{"compound": "amorphous HfO2 with 6.7 OH groups/nm²", "system": "C atom (bonded to 3 H and N; one of 2 alike) of intact adsorbed 1,3-dimethylimidazol-2-ylidene, θ = 0.84 nm⁻²", "method": "HSE06 ΔSCF on r2SCAN+rVV10 geometries", "remark": "not checked against measurements; one small patch, and a learned potential made the glass", "core-level C 1s binding-energy shift (relative to C bonded to 3 H and N in gaseous IMe) [eV]": -0.74}
{"compound": "α-cristobalite SiO2(101) with 4.9 single silanols per nm²", "system": "C atom (in C6H19N3OTa; bonded to 3 H and N; one of 6 alike) of the adsorbed product of the step O-Ta(NMe2)4* + H2O → O-Ta(NMe2)3(OH)* + HNMe2 (earlier: Ta(NMe2)5 binds at O-H and loses NMe2 as HNMe2), coverage 0.61 per nm²", "method": "HSE06 ΔSCF on r2SCAN+rVV10 geometries", "remark": "not checked against measurements; the product may have lower forms", "core-level C 1s binding-energy shift (relative to C bonded to 3 H and N in gaseous Ta(NMe2)5) [eV]": 0.62}